Relaxed structures from a DFT study of N on O's site near the interface of SiO2 on Si(001)

They can include metastable forms and reference structures, such as a clean host or a free molecule. Learned potentials proposed many of the starting structures, and made any amorphous part.

A periodic cell (H6NO85Si166, charge +1), relaxed in HSE06:
258
Lattice="12.1738 0 0 0 12.1738 0 -0.3008 0.1299 29.8115" pbc="T T T"
O 6.067 6.216 0.008
N 6.112 2.723 0.142
Si 9.399 11.321 0.138
O 3.807 1.124 0.247
Si 2.497 8.933 0.382
O 10.475 10.158 0.442
Si 4.588 5.642 0.501
Si 2.196 0.796 0.551
Si 11.764 7.685 0.601
Si 5.302 1.371 0.72
Si 12.003 3.906 0.747
Si 7.549 6.67 0.663
Si 7.198 10.51 0.674
Si 9.665 3.331 0.985
O 9.928 0.332 1.077
Si 5.321 3.738 1.604
Si 2.325 10.897 1.723
Si 3.603 7.336 1.792
Si 1.214 2.411 1.932
Si 10.947 9.449 1.873
Si 0.016 5.885 1.959
Si 7.282 8.567 1.989
Si 8.551 5.048 2.055
Si 6.177 12.013 2.151
Si 9.749 1.422 2.275
Si 3.209 3.034 3.065
Si 1.865 6.618 3.218
Si 5.385 7.977 3.24
Si 0.54 10.362 3.188
Si 4.16 11.43 3.226
Si 6.796 4.251 3.341
Si 9.129 9.091 3.336
Si 10.379 5.585 3.402
Si 7.908 0.677 3.499
Si 11.695 1.777 3.471
Si 3.652 1.191 4.518
Si 1.198 8.499 4.543
Si 2.563 4.832 4.558
Si 6.058 6.126 4.59
Si 10.973 3.678 4.681
Si 4.805 9.716 4.686
Si 8.525 10.931 4.699
Si 0.026 12.084 4.728
Si 7.278 2.48 4.792
Si 9.749 7.348 4.77
Si 1.866 0.602 5.988
Si 5.406 1.812 6.009
Si 0.682 4.26 5.952
Si 4.285 5.485 5.998
Si 7.873 6.701 6.015
Si 11.611 7.948 6.032
Si 2.975 9.105 5.999
Si 6.662 10.337 6.019
Si 9.154 3.066 6.064
Si 10.341 11.541 6.062
Si 1.222 2.436 7.339
Si 0.046 6.084 7.337
Si 9.734 1.219 7.39
Si 4.841 3.65 7.365
Si 8.502 4.888 7.392
Si 3.628 7.297 7.365
Si 7.27 8.515 7.389
Si 10.96 9.736 7.422
Si 2.432 10.954 7.363
Si 6.053 12.174 7.37
Si 7.885 0.625 8.721
Si 11.564 1.852 8.719
Si 3.02 3.06 8.725
Si 6.667 4.254 8.733
Si 10.364 5.492 8.701
Si 1.821 6.692 8.74
Si 5.45 7.905 8.745
Si 0.603 10.392 8.749
Si 4.236 11.558 8.737
Si 9.108 9.117 8.751
Si -0.018 0.049 10.099
Si 3.615 1.23 10.079
Si 7.284 2.444 10.098
Si 10.956 3.677 10.085
Si 2.428 4.872 10.105
Si 6.044 6.068 10.113
Si 9.714 7.275 10.098
Si 1.186 8.53 10.068
Si 4.841 9.74 10.091
Si 8.49 10.976 10.075
Si 5.439 1.839 11.431
Si 9.113 3.093 11.443
Si 11.536 7.913 11.433
Si 3.002 9.119 11.42
Si 6.66 10.385 11.435
Si 10.308 11.62 11.431
Si 1.794 0.656 11.469
Si 0.616 4.263 11.459
Si 4.224 5.478 11.504
Si 7.879 6.657 11.473
Si 7.237 8.532 12.748
Si 10.876 9.757 12.735
Si 2.374 10.946 12.739
Si 9.72 1.289 12.802
Si 4.845 3.627 12.842
Si 0.009 6.089 12.793
Si 3.575 7.33 12.834
Si 6.039 12.214 12.805
Si 1.225 2.476 12.882
Si 8.488 4.849 12.896
Si 7.863 0.75 14.143
Si 5.419 7.972 14.13
Si 9.026 9.198 14.081
Si 0.54 10.314 14.06
Si 4.174 11.552 14.099
Si 11.529 1.903 14.197
Si 10.39 5.502 14.166
Si 1.776 6.684 14.234
Si 3.079 3.014 14.28
Si 6.618 4.219 14.264
Si 9.744 7.401 15.395
Si 8.398 11.061 15.407
Si -0.07 12.143 15.384
Si 6.008 6.163 15.465
Si 1.084 8.537 15.532
Si 4.808 9.782 15.505
Si 3.609 1.092 15.6
Si 10.945 3.71 15.632
Si 2.523 4.888 15.609
Si 7.174 2.388 15.74
Si 7.969 6.605 16.628
Si 6.462 10.929 16.743
Si 10.312 11.428 16.686
Si 1.791 0.097 16.787
Si 11.273 8.45 16.846
Si 2.867 9.355 16.78
Si 8.905 3.563 16.892
Si 0.693 4.318 16.942
Si 5.545 1.042 16.977
Si 4.34 5.578 16.997
O 8.321 5.079 17.096
O 10.773 9.95 17.207
O 2.359 10.82 17.281
O 0.416 5.756 17.648
H 4.835 4.354 17.694
H 10.071 0.139 17.855
O 7.872 7.643 17.881
O 3.117 8.43 18.118
O 6.896 10.162 18.137
O 1.258 0.738 18.185
O 1.023 3.314 18.181
O 9.206 3.129 18.442
O 11.329 7.828 18.35
Si 4.177 7.309 18.632
Si 7.056 8.69 18.794
Si 11.691 6.348 18.851
Si 1.55 2.062 19.049
O 10.362 5.462 19.009
O 5.573 8.072 18.956
Si 4.578 1.331 19.181
O 3.162 2.165 19.236
Si 9.645 4.158 19.625
O 4.297 12.008 19.779
O 3.719 6.73 20.097
O 5.599 2.116 20.162
O 0.352 6.398 20.209
O 7.866 8.859 20.178
O 0.725 1.951 20.442
O 10.717 3.401 20.529
O 8.389 4.664 20.48
H 2.069 11.037 20.533
O 6.067 5.764 20.846
Si 3.394 11.419 21.015
O 7.94 1.417 21.098
H 2.281 8.072 21.134
Si 11.499 2.191 21.223
O 10.54 0.879 21.251
O 8.749 11.126 21.276
Si 4.672 6.384 21.379
Si 6.498 2.011 21.498
Si 7.24 4.921 21.563
Si 8.082 9.684 21.552
Si 0.452 6.976 21.706
O 4.105 10.134 21.69
Si 9.058 0.451 21.754
O 1.605 8.098 21.814
O 3.261 0.416 22.133
O 6.679 3.5 22.095
O 11.222 7.619 22.157
O 4.97 7.734 22.203
O 6.635 9.841 22.233
O 3.947 5.259 22.278
O 5.77 1.086 22.622
O 0.74 5.691 22.644
O 9.049 8.93 22.582
Si 5.16 9.296 22.562
O 11.753 2.654 22.756
O 7.718 5.771 22.857
Si 4.24 1.169 23.164
O 3.839 2.726 23.178
O 9.939 4.573 23.267
Si 10.268 8.191 23.31
O 8.895 0.639 23.362
Si 3.833 4.279 23.555
Si 10.987 3.517 23.89
Si 8.887 5.589 23.957
Si 1.037 5.336 24.177
O 9.631 6.999 24.221
O 4.96 9.507 24.163
O 2.435 4.569 24.291
O 11.133 9.153 24.293
O 4.098 0.457 24.62
O 5.012 4.604 24.627
O 11.003 0.184 24.721
Si 9.635 1.033 24.735
O 10.084 2.573 24.831
O -0.093 4.327 24.756
O 1.512 12.103 24.931
O 1.052 6.7 25.029
O 4.782 7.158 25.118
O 8.323 4.985 25.353
Si 5.392 8.618 25.445
Si 2.934 0.141 25.691
O 7.006 8.686 25.681
Si 0.085 12.183 25.698
Si 4.902 5.708 25.802
Si 11.096 9.418 25.896
O 8.684 0.77 26.012
O 9.519 9.615 26.203
O -0.229 10.729 26.377
Si 1.021 7.386 26.483
O 2.167 8.524 26.536
O 0.226 1.348 26.646
O 2.832 1.421 26.692
O 3.63 5.307 26.702
O 6.229 5.85 26.698
O 11.764 8.138 26.664
Si 8.002 9.442 26.716
O 3.125 11.036 26.655
Si 7.656 5.122 26.817
O 4.723 9.082 26.846
O 7.349 10.912 26.995
Si 3.218 9.532 27.218
Si 8.06 0.152 27.353
Si 1.514 1.95 27.469
O 7.225 3.721 27.514
O 1.32 6.2 27.573
O 1.756 3.563 27.658
O 8.683 5.985 27.733
Si 2.458 5.044 27.766
O 7.043 1.196 28.12
O 8.15 8.588 28.087
O 9.229 11.949 28.415
Si 7.147 2.709 28.765
Si 8.763 7.242 28.772
O 2.994 9.465 28.826
O 1.278 1.194 28.89
H -0.123 4.253 29.136
O 3.205 5.254 29.201
O 10.304 7.456 29.285
H 6.024 10.486 29.295
O 8.585 2.889 29.466
O 0.713 8.437 29.799

A periodic cell (H6NO85Si166, charge +1), relaxed in HSE06:
258
Lattice="12.1738 0 0 0 12.1738 0 -0.3008 0.1299 29.8115" pbc="T T T"
N 5.954 2.692 0.124
Si 9.344 11.339 0.147
Si 2.514 8.974 0.375
O 10.397 10.144 0.428
Si 4.649 5.753 0.452
Si 2.45 0.848 0.598
Si 7.58 6.77 0.65
Si 11.781 7.699 0.577
Si 11.949 3.87 0.713
Si 7.125 10.576 0.679
Si 4.824 1.518 0.871
Si 9.591 3.314 0.975
O 9.924 0.321 1.097
Si 5.568 3.877 1.425
Si 2.365 10.928 1.736
Si 3.611 7.373 1.786
Si 10.924 9.454 1.848
Si 1.12 2.328 1.903
Si 0.025 5.869 1.912
O 4.311 2.828 2.01
Si 8.571 5.105 2.025
Si 7.271 8.635 1.995
Si 6.051 12.119 2.065
Si 9.681 1.413 2.285
Si 2.966 2.906 3.227
Si 1.866 6.609 3.186
Si 5.388 7.995 3.243
Si 0.53 10.374 3.152
Si 6.844 4.288 3.331
Si 9.124 9.107 3.338
Si 4.164 11.413 3.266
Si 10.401 5.596 3.379
Si 7.811 0.671 3.453
Si 11.625 1.741 3.476
Si 1.185 8.497 4.512
Si 3.589 1.114 4.619
Si 2.533 4.839 4.569
Si 6.052 6.136 4.577
Si 10.957 3.677 4.666
Si 4.798 9.701 4.715
Si 8.487 10.948 4.68
Si -0.008 12.06 4.73
Si 7.255 2.479 4.769
Si 9.739 7.348 4.756
Si 1.801 0.558 6.047
Si 5.387 1.82 6.016
Si 0.654 4.258 5.958
Si 4.28 5.479 5.991
Si 7.864 6.701 6.008
Si 11.601 7.948 6.017
Si 2.951 9.09 5.997
Si 6.655 10.334 6.029
Si 9.131 3.063 6.051
Si 10.302 11.537 6.056
Si 0.025 6.084 7.336
Si 9.716 1.22 7.384
Si 1.194 2.434 7.353
Si 4.823 3.651 7.372
Si 8.485 4.885 7.385
Si 3.612 7.285 7.362
Si 7.262 8.51 7.392
Si 10.936 9.73 7.413
Si 2.4 10.917 7.392
Si 6.041 12.175 7.371
Si 7.872 0.625 8.722
Si 11.538 1.851 8.727
Si 3.001 3.055 8.729
Si 6.654 4.253 8.735
Si 10.345 5.491 8.699
Si 1.805 6.681 8.739
Si 5.435 7.9 8.741
Si 4.219 11.552 8.736
Si 9.096 9.108 8.755
Si 0.57 10.371 8.764
Si -0.036 0.044 10.101
Si 3.599 1.224 10.08
Si 7.272 2.443 10.099
Si 10.937 3.678 10.089
Si 2.411 4.866 10.109
Si 6.03 6.066 10.114
Si 9.699 7.268 10.104
Si 1.165 8.513 10.075
Si 4.829 9.735 10.089
Si 8.479 10.973 10.075
Si 5.426 1.835 11.43
Si 9.099 3.091 11.447
Si 11.521 7.9 11.444
Si 2.987 9.115 11.417
Si 6.648 10.381 11.434
Si 10.295 11.616 11.436
Si 1.777 0.651 11.47
Si 0.599 4.258 11.463
Si 4.21 5.474 11.505
Si 7.865 6.654 11.477
Si 7.226 8.53 12.749
Si 10.867 9.752 12.74
Si 2.361 10.94 12.738
Si 9.711 1.287 12.805
Si 4.835 3.623 12.841
Si -0.003 6.08 12.803
Si 3.564 7.327 12.833
Si 6.029 12.211 12.804
Si 1.211 2.471 12.885
Si 8.477 4.847 12.901
Si 7.855 0.747 14.142
Si 5.408 7.97 14.13
Si 9.017 9.193 14.082
Si 0.53 10.311 14.066
Si 4.163 11.547 14.095
Si 11.518 1.899 14.206
Si 10.379 5.494 14.175
Si 1.767 6.681 14.236
Si 3.069 3.011 14.278
Si 6.608 4.217 14.264
Si 9.737 7.398 15.397
Si 8.392 11.058 15.405
Si -0.076 12.141 15.394
Si 6.002 6.162 15.464
Si 1.077 8.533 15.537
Si 4.798 9.779 15.505
Si 3.6 1.088 15.594
Si 10.938 3.706 15.646
Si 2.52 4.886 15.608
Si 7.172 2.389 15.736
Si 7.962 6.605 16.629
Si 6.455 10.927 16.736
Si 10.303 11.424 16.69
Si 1.789 0.097 16.794
Si 2.862 9.351 16.785
Si 8.896 3.562 16.904
Si 0.695 4.318 16.945
Si 11.266 8.446 16.85
Si 5.543 1.042 16.958
Si 4.337 5.577 16.997
O 8.31 5.079 17.101
O 10.762 9.945 17.211
O 2.351 10.816 17.285
H 4.833 4.354 17.694
O 0.421 5.757 17.65
H 10.059 0.133 17.86
O 7.867 7.646 17.88
O 3.117 8.428 18.123
O 6.888 10.165 18.133
O 1.273 0.744 18.196
O 1.038 3.318 18.185
O 11.324 7.823 18.354
O 9.186 3.131 18.457
Si 4.179 7.307 18.635
Si 7.054 8.694 18.794
Si 11.693 6.345 18.852
O 10.368 5.451 19.004
O 5.573 8.073 18.963
Si 1.571 2.071 19.055
Si 4.598 1.332 19.158
O 3.186 2.173 19.236
Si 9.65 4.155 19.636
O 4.311 12.004 19.74
O 5.646 2.098 20.126
O 3.728 6.716 20.097
O 0.351 6.394 20.212
O 7.876 8.871 20.17
O 0.751 1.966 20.453
O 10.728 3.39 20.527
O 8.415 4.678 20.511
H 2.078 11.039 20.497
O 6.089 5.776 20.86
Si 3.403 11.425 20.977
O 7.988 1.424 21.11
Si 11.521 2.194 21.231
H 2.265 8.1 21.153
O 10.579 0.869 21.26
O 8.772 11.125 21.296
Si 4.684 6.385 21.38
Si 6.531 2.003 21.473
Si 7.251 4.921 21.582
Si 8.092 9.685 21.552
Si 0.449 6.967 21.711
O 4.11 10.146 21.668
Si 9.097 0.449 21.77
O 1.574 8.116 21.818
O 3.272 0.441 22.075
O 6.682 3.491 22.079
O 11.207 7.573 22.175
O 4.965 7.745 22.192
O 6.641 9.847 22.219
O 3.967 5.256 22.281
Si 5.162 9.308 22.544
O 5.796 1.065 22.577
O 0.774 5.685 22.642
O 9.048 8.912 22.58
O 11.761 2.665 22.764
O 7.71 5.746 22.899
Si 4.268 1.157 23.119
O 3.882 2.716 23.181
O 9.951 4.587 23.292
Si 10.26 8.175 23.319
O 8.952 0.637 23.38
Si 3.862 4.27 23.555
Si 11.003 3.529 23.903
Si 8.884 5.579 23.997
O 4.957 9.527 24.143
Si 1.071 5.332 24.176
O 2.459 4.548 24.288
O 9.612 7.002 24.251
O 11.144 9.147 24.278
O 4.134 0.391 24.545
O 5.039 4.609 24.624
O 11.033 0.221 24.809
Si 9.656 1.05 24.768
O -0.067 4.335 24.762
O 10.104 2.591 24.854
O 1.53 12.12 24.923
O 1.1 6.7 25.023
O 4.815 7.174 25.088
O 8.338 4.957 25.396
Si 5.407 8.64 25.419
Si 2.978 0.147 25.637
O 7.023 8.706 25.637
Si 0.135 12.185 25.749
Si 4.934 5.731 25.783
Si 11.12 9.421 25.88
O 8.671 0.795 26.02
O 9.545 9.647 26.179
O -0.18 10.71 26.379
Si 1.046 7.4 26.47
O 2.177 8.554 26.525
O 2.935 1.493 26.553
O 11.777 8.131 26.64
O 3.654 5.358 26.681
O 6.251 5.873 26.69
Si 8.025 9.447 26.677
O 3.143 11.074 26.653
O 0.335 1.304 26.756
O 4.734 9.103 26.819
Si 7.647 5.092 26.854
O 7.357 10.904 26.97
Si 3.234 9.56 27.203
Si 8.026 0.159 27.345
Si 1.673 1.969 27.445
O 1.835 3.588 27.647
O 7.148 3.713 27.556
O 1.344 6.223 27.571
Si 2.5 5.085 27.756
O 8.681 5.933 27.786
O 8.183 8.561 28.023
O 6.957 1.168 28.077
O 9.183 11.985 28.429
Si 7.008 2.651 28.776
Si 8.798 7.246 28.753
O 3.012 9.491 28.813
O 1.704 1.204 28.868
H -0.144 4.182 29.104
O 3.25 5.31 29.187
O 10.347 7.461 29.239
H 6.016 10.458 29.271
O 8.426 2.829 29.529
O 5.804 6.499 29.75
O 0.729 8.476 29.8

A periodic cell (H6NO85Si166, charge -1), relaxed in HSE06:
258
Lattice="12.1738 0 0 0 12.1738 0 -0.3008 0.1299 29.8115" pbc="T T T"
O 0.967 8.326 0.049
O 5.962 6.115 0.146
Si 9.358 11.25 0.144
O 3.803 1.369 0.283
Si 2.462 8.949 0.441
O 10.404 10.082 0.524
Si 2.267 0.929 0.583
Si 5.324 1.967 0.638
Si 4.496 5.533 0.663
Si 7.461 6.618 0.694
Si 11.726 7.681 0.672
Si 7.111 10.587 0.676
Si 11.916 3.909 0.786
Si 9.574 3.273 0.868
O 9.888 0.29 1.056
Si 2.317 10.982 1.715
Si 3.519 7.327 1.845
Si 6.083 0.114 1.933
Si 1.112 2.432 1.997
Si 8.406 4.939 2.028
Si 12.097 5.872 2.023
Si 7.205 8.594 1.954
Si 10.9 9.431 1.961
Si 4.804 3.707 2.089
Si 9.64 1.404 2.227
Si 0.51 10.417 3.191
Si 4.176 11.559 3.166
Si 2.912 3.155 3.35
Si 1.763 6.646 3.286
Si 5.323 8.01 3.257
Si 7.783 0.687 3.44
Si 6.627 4.281 3.409
Si 10.224 5.55 3.395
Si 9.029 9.093 3.361
Si 11.559 1.785 3.468
Si 3.537 1.222 4.574
Si 5.99 6.174 4.647
Si 1.118 8.551 4.565
Si 4.742 9.804 4.644
Si 10.863 3.683 4.707
Si 8.432 10.97 4.683
Si 12.112 12.114 4.74
Si 7.196 2.485 4.793
Si 2.348 4.922 4.752
Si 9.641 7.336 4.777
Si 1.772 0.612 6.026
Si 5.324 1.835 6.026
Si 4.198 5.53 6.048
Si 11.512 7.968 6.032
Si 2.924 9.154 5.988
Si 6.586 10.369 6.021
Si 9.052 3.074 6.086
Si 0.503 4.311 6.064
Si 7.788 6.735 6.072
Si 10.25 11.556 6.061
Si 9.659 1.231 7.404
Si 1.131 2.456 7.374
Si 4.768 3.675 7.385
Si 8.418 4.902 7.421
Si 12.087 6.137 7.405
Si 3.56 7.351 7.388
Si 7.196 8.561 7.417
Si 10.868 9.754 7.427
Si 2.347 10.967 7.387
Si 5.977 12.197 7.383
Si 7.813 0.638 8.736
Si 11.484 1.858 8.746
Si 2.947 3.078 8.74
Si 4.163 11.575 8.749
Si 6.59 4.271 8.761
Si 10.257 5.522 8.756
Si 1.745 6.724 8.753
Si 5.38 7.939 8.773
Si 9.032 9.143 8.777
Si 0.521 10.393 8.761
Si -0.085 0.054 10.116
Si 3.552 1.247 10.091
Si 7.223 2.458 10.114
Si 10.888 3.692 10.107
Si 2.363 4.896 10.112
Si 5.978 6.091 10.132
Si 9.625 7.304 10.139
Si 1.114 8.548 10.092
Si 4.775 9.767 10.116
Si 8.426 10.998 10.1
Si 5.382 1.845 11.443
Si 2.939 9.137 11.439
Si 1.736 0.661 11.478
Si 9.053 3.101 11.463
Si 0.559 4.274 11.47
Si 4.16 5.493 11.516
Si 7.804 6.674 11.508
Si 11.47 7.925 11.454
Si 6.601 10.396 11.457
Si 10.249 11.626 11.453
Si 9.671 1.297 12.817
Si 4.798 3.636 12.844
Si -0.042 6.1 12.802
Si 3.523 7.346 12.846
Si 7.178 8.548 12.779
Si 10.824 9.766 12.76
Si 2.323 10.961 12.761
Si 5.989 12.224 12.821
Si 1.179 2.482 12.888
Si 8.436 4.859 12.915
Si 8.981 9.197 14.105
Si 0.493 10.322 14.081
Si 4.133 11.553 14.119
Si 7.82 0.749 14.154
Si 11.489 1.898 14.205
Si 10.349 5.507 14.176
Si 1.729 6.694 14.238
Si 5.365 7.977 14.154
Si 3.044 3.009 14.282
Si 6.568 4.221 14.275
Si 9.713 7.401 15.417
Si 8.365 11.065 15.422
Si -0.105 12.148 15.411
Si 5.971 6.164 15.479
Si 1.048 8.542 15.547
Si 4.767 9.784 15.532
Si 3.587 1.096 15.619
Si 10.92 3.709 15.627
Si 2.498 4.893 15.591
Si 7.138 2.387 15.743
Si 7.939 6.593 16.637
Si 10.276 11.427 16.71
Si 1.774 0.094 16.795
Si 2.831 9.348 16.805
Si 6.435 10.925 16.756
Si 8.881 3.556 16.87
Si 0.683 4.313 16.919
Si 11.247 8.452 16.867
Si 5.529 1.036 16.997
Si 4.302 5.57 17.003
O 8.287 5.066 17.106
O 10.731 9.946 17.236
O 2.322 10.814 17.307
O 0.399 5.761 17.603
H 4.788 4.343 17.7
H 10.031 0.131 17.885
O 7.847 7.627 17.896
O 3.08 8.414 18.142
O 6.879 10.155 18.148
O 1.271 0.755 18.194
O 1.065 3.332 18.167
O 9.218 3.105 18.407
O 11.34 7.83 18.372
Si 4.153 7.296 18.643
Si 11.702 6.336 18.832
Si 7.031 8.68 18.799
O 5.544 8.071 18.945
Si 1.593 2.082 19.037
O 10.364 5.461 18.974
Si 4.61 1.321 19.217
O 3.204 2.172 19.238
Si 9.664 4.141 19.579
O 4.32 12.008 19.831
O 3.732 6.717 20.124
O 5.638 2.102 20.196
O 0.401 6.325 20.167
O 7.835 8.837 20.186
O 0.786 1.974 20.434
O 8.4 4.628 20.425
O 10.762 3.399 20.459
H 2.141 10.998 20.643
O 6.084 5.736 20.787
H 2.447 7.908 21.042
O 10.593 0.871 21.135
O 8.011 1.482 21.119
O 8.7 11.163 21.118
Si 3.473 11.387 21.096
Si 11.538 2.195 21.17
Si 4.716 6.355 21.387
Si 6.554 2.031 21.529
Si 7.276 4.929 21.518
Si 8.127 9.707 21.52
Si 0.553 6.971 21.637
Si 9.119 0.441 21.668
O 1.743 8.056 21.679
O 4.231 10.108 21.725
O 11.36 7.716 22.026
O 6.716 3.53 22.105
O 3.365 0.356 22.237
O 5.056 7.697 22.203
O 4.02 5.231 22.304
O 6.737 9.795 22.323
O 9.223 9.055 22.481
O 0.794 5.721 22.629
Si 5.251 9.246 22.618
O 5.867 1.091 22.661
O 11.782 2.671 22.692
O 7.793 5.843 22.745
Si 4.345 1.146 23.244
O 3.901 2.69 23.181
O 9.971 4.575 23.184
Si 10.417 8.268 23.199
O 9.069 0.503 23.281
Si 3.884 4.241 23.581
Si 11.006 3.519 23.833
Si 8.973 5.668 23.841
O 9.771 7.05 24.044
Si 1.084 5.33 24.16
O 11.291 9.17 24.22
O 5.015 9.4 24.216
O 2.458 4.519 24.262
O 11.361 0.268 24.451
Si 9.895 0.925 24.6
O 4.258 0.47 24.715
O 10.113 2.52 24.723
O -0.085 4.342 24.701
O 5.048 4.52 24.668
O 1.16 6.681 25.02
O 1.73 11.989 24.995
O 4.837 7.038 25.178
O 8.418 5.177 25.253
Si 5.456 8.493 25.494
Si 0.249 12.162 25.623
O 7.077 8.499 25.652
Si 11.191 9.378 25.835
Si 3.11 12.279 25.803
O 9.164 0.405 25.91
Si 4.971 5.591 25.883
O 9.605 9.394 26.107
O -0.241 10.755 26.293
Si 1.143 7.373 26.477
O 2.282 8.52 26.518
O 0.34 1.308 26.594
O 11.892 8.138 26.622
Si 7.802 5.068 26.742
Si 8.094 9.282 26.653
O 2.922 1.384 26.777
O 3.69 5.22 26.77
O 6.308 5.69 26.758
O 7.501 10.775 26.811
O 3.334 10.998 26.753
O 4.826 8.971 26.908
O 7.624 3.54 27.136
Si 8.326 12.119 27.201
Si 3.333 9.476 27.287
Si 1.571 1.922 27.501
O 1.76 3.544 27.638
O 1.404 6.194 27.569
O 7.348 1.076 27.724
O 8.75 5.929 27.744
Si 2.498 4.996 27.825
O 8.186 8.509 28.065
Si 7.309 2.565 28.417
O 9.339 11.707 28.393
Si 8.74 7.169 28.809
O 1.264 1.22 28.926
O 3.006 9.381 28.869
H -0.13 4.282 29.198
H 6.04 10.477 29.239
N 5.929 2.76 29.267
O 8.701 2.807 29.277
O 3.157 5.19 29.286
O 10.264 7.427 29.363
